First-principles data

At the r²SCAN molecular dynamics level, the recoil ejection of HfF from the surface of fluorinated monoclinic HfO2(001), with 7.6 bridging F per nm² (kick along the outward normal to the group HfF as a whole with ligands that it shared with its neighbours, which has 4 Hf-O, 1 Hf-F and 1 F-Hf bonds to the surface and whose Hf lies 1.13 Å below the highest atom, 1.06 nm² cell at 0 K, one trajectory after a recoil of 14.26 eV, the departing fragment being the kicked atoms with any ligands that hung on them, less any that have broken away) (remark: may be off, as the trajectory didn't conserve energy well) shows a restoring force on the departing fragment at 15.18 fs of 6.07 eV/Å, a restoring force on the departing fragment at 31.57 fs of 4.68 eV/Å, a restoring force on the departing fragment at 49.51 fs of 4.30 eV/Å, a restoring force on the departing fragment at 69.26 fs of 6.26 eV/Å, a restoring force on the departing fragment at 98.45 fs of 2.40 eV/Å and a restoring force on the departing fragment at 137.65 fs of 1.35 eV/Å.